Simulation summary

K5Th2F13 (Cmc21) by an optimally tuned hybrid with spin-orbit coupling => calculated band gap 11.07 eV
Cs₂H₅Ru (C2/m, No. 12) by DFT (r2SCAN) => density 4.06 g/cm³, energy above competing phases -59 meV/atom, cohesive energy 2.63 eV/atom